DFT results

Compound  Symmetry  Case  Method  Remark  Result
alpha-Al2O3  R-3c  Fe in an interstitial position, spin magnetic moments of 0 and 1 μB in charge states +2 and +1, respectively, metastable in charge state +1  HISS  the spin is unsure; a lower electronic state was found; such values missed their lab check  vertical emission energy for radiative capture of an electron by the defect in charge state +2 2.11 eV; vertical excitation energy from the defect level to the CBM, initial charge state +1 5.55 eV; vertical emission energy for radiative hole capture at charge state +1 3.90 eV; E_opt (vertical), hole photoionization to the valence band from charge +2 7.34 eV
wurtzite GaN  P6_3mc  H in an interstitial position paired with Mn on the Ga site, net magnetization 4 μB (q = +1), 5 μB (q = 0)  hybrid DFT (HSE06)  such energies were too low in their lab check  vertical emission energy for radiative capture of an electron by the defect in charge state +1 1.35 eV; vertical excitation energy from the defect level to the CBM, initial charge state 0 2.80 eV; vertical emission energy for radiative hole capture at charge state 0 0.41 eV; E_opt (vertical), hole photoionization to the valence band from charge +1 1.86 eV
wurtzite AlN  P6_3mc  As on the N site, net magnetization 2 μB (q = +2), 1 μB (q = +1)  HISS  the spin is unsure; such values missed their lab check  vertical emission energy for radiative capture of an electron by the defect in charge state +2 4.92 eV; vertical excitation energy from the defect level to the CBM, initial charge state +1 6.42 eV; vertical emission energy for radiative hole capture at charge state +1 0.20 eV; E_opt (vertical), hole photoionization to the valence band from charge +2 1.70 eV
zinc-blende GaP  F-43m  Sn on P's site, net spin 1 μB at charge 0 and 0 μB at charge -1  DD-r²SCAN  such values missed their lab check  vertical emission energy for radiative capture of an electron by the defect in charge state 0 1.51 eV; vertical excitation energy from the defect level to the CBM, initial charge state -1 1.95 eV; vertical emission energy for radiative hole capture at charge state -1 0.40 eV; E_opt (vertical), hole photoionization to the valence band from charge 0 0.84 eV
B4 ZnO  -  interstitial O, net magnetization 1 μB (q = +1), 0 μB (q = 0)  HISS  such values missed their lab check  vertical emission energy for radiative capture of an electron by the defect in charge state +1 0.96 eV; E_opt (vertical), hole photoionization to the valence band from charge +1 2.51 eV
bixbyite Y2O3  -  vanadium on the Y site, Y site surrounded by 6 O atoms averaging 2.28 Å away, m_tot(q = +3) = 1 μB, m_tot(q = +2) = 0 μB  DFT (r2SCAN)  one charge would lose its carrier to a band; such energies were too low in their lab check  vertical emission energy for radiative capture of an electron by the defect in charge state +3 3.88 eV
zinc-blende CdTe  F-43m  vacancy of Cd, net spin 1 μB at charge -1 and 0 μB at charge -2  DD-r²SCAN  one charge is never the lowest (negative U); such values missed their lab check  vertical emission energy for radiative capture of an electron by the defect in charge state -1 0.94 eV; E_opt (vertical), hole photoionization to the valence band from charge -1 0.86 eV
zincblende GaAs  F-43m  Ga vacancy paired with Zn on the Ga site, net magnetization 1 μB (q = -1), 0 μB (q = -2)  DFT (r2SCAN)  the same atoms are lower as another defect; the spin is unsure; the pair isn't bound at some charges; such energies were too low in their lab check  vertical emission energy for radiative capture of an electron by the defect in charge state -1 0.44 eV; E_opt (vertical), hole photoionization to the valence band from charge -1 0.52 eV
InGaZnO4  P2/m  Zn-on-Ga antisite defect paired with N on the O site, cation-ordered structure, O site coordinated by 2 Ga + 2 Zn, average distance 1.99 Å, total magnetic moment 2 μB for q = +2 and 1 μB for q = +1, metastable configuration for q = +2  HISS  one charge is never the lowest (negative U); such values missed their lab check  vertical emission energy for radiative capture of an electron by the defect in charge state +2 0.79 eV; vertical excitation energy from the defect level to the CBM, initial charge state +1 3.82 eV; vertical emission energy for radiative hole capture at charge state +1 0.22 eV; E_opt (vertical), hole photoionization to the valence band from charge +2 3.25 eV
monoclinic HfO2  P2_1/c  oxygen–hafnium divacancy, O site surrounded by 3 Hf atoms averaging 2.08 Å away, m_tot(q = +1) = 1 μB, m_tot(q = 0) = 0 μB  HISS  such values missed their lab check  vertical emission energy for radiative capture of an electron by the defect in charge state +1 2.89 eV; vertical excitation energy from the defect level to the CBM, initial charge state 0 6.38 eV
m-ZrO2  -  C on the O site, 3-fold Zr-coordinated O site, mean distance 2.09 Å, total magnetic moment 1 μB for q = +5 and 0 μB for q = +4, metastable configuration for q = +5  DD-r²SCAN  it has rearranged away from the named sites; one charge is never the lowest (negative U); such values missed their lab check  vertical emission energy for radiative capture of an electron by the defect in charge state +5 2.42 eV
HfZrO4  Pc  oxygen divacancy, first O site with 2 Hf and 2 Zr neighbours (average 2.19 Å), second O site with 2 Hf and 2 Zr neighbours (average 2.19 Å), total moment 1 μB in the +1 charge state and 0 μB in the 0 state, +1 state in a metastable structure  DD-r²SCAN  such values missed their lab check  vertical emission energy for radiative capture of an electron by the defect in charge state +1 1.20 eV; vertical excitation energy from the defect level to the CBM, initial charge state 0 2.78 eV
antiferrodistortive SrTiO3  -  Ru on the Ti site, net magnetization 2 μB (q = 0), 1 μB (q = -1)  hybrid DFT (HSE06)  depends on the cell's size; may include a distortion of the host itself; such energies were too low in their lab check  vertical emission energy for radiative capture of an electron by the defect in charge state 0 0.19 eV; vertical excitation energy from the defect level to the CBM, initial charge state -1 1.84 eV; vertical emission energy for radiative hole capture at charge state -1 1.51 eV; E_opt (vertical), hole photoionization to the valence band from charge 0 3.16 eV
β-Si3N4  P63/m  P on Si's site next to a vacancy of N, on the N site with 3 Si neighbours at a mean 1.74 Å, net spin 0 μB at charge +2 and 1 μB at charge +1  DFT (r2SCAN)  one charge is never the lowest (negative U); such energies were too low in their lab check  vertical emission energy for radiative capture of an electron by the defect in charge state +2 2.66 eV; E_opt (vertical), hole photoionization to the valence band from charge +2 2.33 eV
rutile (TiO2)  -  Ir on the Ti site, net magnetization 1 μB (q = 0), 0 μB (q = -1)  HISS  depends on the cell's size; the host also self-traps holes; such values missed their lab check  vertical emission energy for radiative hole capture at charge state -1 1.64 eV; E_opt (vertical), hole photoionization to the valence band from charge 0 3.16 eV
β-Ga2O3  C2/m  H in an interstitial position paired with the Ga vacancy, Ga site surrounded by 4 O atoms averaging 1.84 Å away, m_tot(q = +2) = 2 μB, m_tot(q = +1) = 1 μB  DD-r²SCAN  the same atoms are lower as another defect; the host also self-traps holes; such values missed their lab check  vertical emission energy for radiative hole capture at charge state +1 0.20 eV; E_opt (vertical), hole photoionization to the valence band from charge +2 4.55 eV
MgO  Fm-3m  N on the O site, net magnetization 1 μB (q = 0), 0 μB (q = -1)  DFT (r2SCAN)  such energies were too low in their lab check  vertical emission energy for radiative capture of an electron by the defect in charge state 0 2.68 eV; vertical excitation energy from the defect level to the CBM, initial charge state -1 5.09 eV; vertical emission energy for radiative hole capture at charge state -1 0.60 eV; E_opt (vertical), hole photoionization to the valence band from charge 0 3.02 eV
3C-SiC  F-43m  Co on the Si site, net magnetization 0 μB (q = +1), 1 μB (q = 0)  HISS  such values missed their lab check  vertical emission energy for radiative capture of an electron by the defect in charge state +1 1.45 eV; vertical excitation energy from the defect level to the CBM, initial charge state 0 2.08 eV; vertical emission energy for radiative hole capture at charge state 0 0.68 eV; E_opt (vertical), hole photoionization to the valence band from charge +1 1.30 eV
rhombohedral LaAlO3  -  Co on the Al site, spin magnetic moments of 2 and 3 μB in charge states 0 and -1, respectively, metastable in charge state 0  hybrid DFT (HSE06)  a lower electronic state was found; such energies were too low in their lab check  vertical emission energy for radiative capture of an electron by the defect in charge state 0 2.16 eV; vertical excitation energy from the defect level to the CBM, initial charge state -1 4.58 eV; vertical emission energy for radiative hole capture at charge state -1 0.88 eV; E_opt (vertical), hole photoionization to the valence band from charge 0 3.31 eV
cuprite Cu2O  -  Mg on the Cu site, spin magnetic moments of 1 and 0 μB in charge states 0 and -1, respectively, metastable in charge state 0  DD-r²SCAN  such values missed their lab check  vertical emission energy for radiative capture of an electron by the defect in charge state 0 0.26 eV; vertical excitation energy from the defect level to the CBM, initial charge state -1 0.63 eV; vertical emission energy for radiative hole capture at charge state -1 1.51 eV; E_opt (vertical), hole photoionization to the valence band from charge 0 1.88 eV
hexagonal La2O3  P-3m1  C on the La site, spin magnetic moments of 3 and 2 μB in charge states +4 and +3, respectively, metastable in charge state +3  DFT (r2SCAN)  it has rearranged away from the named sites; the same atoms are lower as another defect; the spin is unsure; one charge would lose its carrier to a band; such energies were too low in their lab check  vertical emission energy for radiative capture of an electron by the defect in charge state +4 3.86 eV
α-Ge  -  Li in an interstitial position paired with a lattice vacancy, net magnetization 1 μB (q = -2), 0 μB (q = -3)  hybrid DFT (HSE06)  such energies were too low in their lab check  vertical emission energy for radiative capture of an electron by the defect in charge state -2 0.05 eV; E_opt (vertical), hole photoionization to the valence band from charge -2 0.74 eV
zircon-type ZrSiO4  -  Si vacancy, net magnetization 2 μB (q = 0), 1 μB (q = -1)  DFT (r2SCAN)  the same atoms are lower as another defect; such energies were too low in their lab check  vertical emission energy for radiative capture of an electron by the defect in charge state 0 2.39 eV; vertical excitation energy from the defect level to the CBM, initial charge state -1 4.78 eV; vertical emission energy for radiative hole capture at charge state -1 0.45 eV; E_opt (vertical), hole photoionization to the valence band from charge 0 2.84 eV
diamond cubic Si  Fd-3m  substitutional Te atom paired with a substitutional C atom, net magnetization 1 μB (q = +1), 0 μB (q = 0)  HISS  such values missed their lab check  vertical emission energy for radiative capture of an electron by the defect in charge state +1 0.46 eV; vertical excitation energy from the defect level to the CBM, initial charge state 0 0.77 eV; vertical emission energy for radiative hole capture at charge state 0 0.65 eV; E_opt (vertical), hole photoionization to the valence band from charge +1 0.97 eV